Computed values

hexagonal BaLaZn4 (P6/mmm, #191); BLYP; E_form: -0.38 eV/atom
tetragonal SrAuO2 (P4/mmm, #123); SCAN; E_form: -1.66 eV/atom